ordered Cd0.2Hg0.8Te (Imm2, orthorhombic), (100) face, 9.2 Å thick layer; r2SCAN (remark: doubtful: the cells may differ in a second way, such as a distortion that only some of them made, so their differences needn't come from the stated change); ionization potential 5.20 eV
manganese platinum selenide (MnPt2Se6) (C2/m, monoclinic), two-dimensional (2D) nanosheet, layer number N = 1; HSEsol; ionization potential 5.73 eV
Ca2H3Br (P-3m1), (10-10) surface, 10.0 Å film; MGGAC; ionization potential 3.77 eV
Ag2Al2SSe3 (C2, monoclinic), (100) face, 5.4 Å thick layer; PBEsol; ionization potential 6.08 eV
FrPbCO3F (P-6m2), (11-20) surface, 5.4 Å film; r2SCAN+rVV10; ionization potential 5.52 eV
PbSn5Te6 (C2/m), (010) surface, 20.1 Å film; HSEsol; ionization potential 4.65 eV
Y2CBr2 (R-3m, rhombohedral), two-dimensional (2D) nanosheet, 2L; TASK; ionization potential 5.90 eV
rubidium lithium rhodium hydride (Rb2LiRhH6) (P-3m1, trigonal), (11-20) face, 11.8 Å thick layer; TM; ionization potential 4.21 eV
Tl2O2ClBr (Pmm2, orthorhombic), two-dimensional (2D) nanosheet, layer number N = 1; MS1 (remark: doubtful); ionization potential 7.58 eV
KTe (dipotassium ditelluride) (P63/mmc, hexagonal), (11-20) face, 11.1 Å thick layer; N12; ionization potential 3.32 eV
AsSBr (P21/m, monoclinic), two-dimensional (2D) nanosheet, 3L; LDA; ionization potential 6.33 eV
zinc zirconium fluoride (Zn2ZrF8) (C2/m, monoclinic), (001) face, 8.5 Å thick layer; PBEsol; ionization potential 8.24 eV
scandium indium nitride (Sc2InN3) (Cmcm, orthorhombic), (001) face, 4.5 Å thick layer; r2SCAN+D3(BJ)-ATM; ionization potential 4.21 eV
SrHOBr (P63mc, hexagonal), (11-20) face, 8.3 Å thick layer; r2SCAN; ionization potential 6.28 eV
Y2GeCl2 (R-3m), sheet, 3 layers; r2SCAN+D3(BJ); ionization potential 4.41 eV
MgPb4S4Se (Imm2, orthorhombic), (100) face, 4.1 Å thick layer; mBEEF; ionization potential 5.10 eV
ZnO (zinc(II) oxide) (Pbca, orthorhombic), (010) face, 9.6 Å thick layer; optB88-vdW; ionization potential 6.08 eV [experiment: ZnO (P63mc): ionisation energy = 7.82 eV (photoemission threshold)]
Ga4NP2Sb (P3m1, trigonal), (11-20) face, 3.8 Å thick layer; PBEsol; ionization potential 5.51 eV
Zr2TiS3Se3 (Cm, monoclinic), two-dimensional (2D) nanosheet, 2L; r2SCAN+rVV10+SOC; ionization potential 5.91 eV
RbBS3 (P21/c, monoclinic), (001) face, 11.2 Å thick layer; WC; ionization potential 4.56 eV
NbS2H, P substituting for S in a sheet, 1 in 18; PBEsol (remark: doubtful); ionization potential 6.54 eV
sodium iridium sulfide (NaIrS2) (P-3m1, trigonal), (10-10) face, 6.3 Å thick layer; HSE06; ionization potential 5.46 eV
magnesium cadmium sulfide (MgCd2S3) (P-3m1, trigonal), (10-10) face, 13.1 Å thick layer; mTASK; ionization potential 6.44 eV
SrCu2Se2 (P-3m1), (10-11) surface, 9.5 Å film; HSE06; ionization potential 4.27 eV
barium tin oxide (BaSn2O3) (C2/c, monoclinic), (110) face, 15.0 Å thick layer; PBEsol; ionization potential 4.48 eV
scandium indium aluminum nitride (Sc2InAlN4) (P4/mmm, tetragonal), (110) face, 11.1 Å thick layer; r2SCAN+D3(BJ)-ATM; ionization potential 3.98 eV
Pt3SSe2Te3 (Cm, monoclinic), two-dimensional (2D) nanosheet, layer number N = 1; HSE06 (remark: doubtful); ionization potential 6.19 eV
copper mercury oxide (CuHgO2) (C2/m, monoclinic), (010) face, 9.0 Å thick layer; PBEsol; ionization potential 4.79 eV
double perovskite Ba2CaTeO6, (110) face, 5.9 Å thick layer; MS0; ionization potential 5.10 eV
Ga3AlAs2Sb2 (Cm, monoclinic), (010) face, 10.5 Å thick layer; LDA; ionization potential 4.86 eV
Cd2Hg3S3Se2 (Imm2), (010) surface, 4.2 Å film; HSE06; ionization potential 6.04 eV
potassium thallium sulfide (KTlS) (P21/m, monoclinic), (100) face, 16.7 Å thick layer; vdW-DF3-opt1; ionization potential 3.57 eV